Computed values

## TiO2 (rutile), P42/mnm film in (100) orientation, strained 0% along both in-plane directions
DFT (LDA) results
remark: not checked against measurements
strain energy referenced to the fully relaxed, stress-free cell: 0.0 meV per formula unit
mean biaxial stress (negative if compressive): 0.0 GPa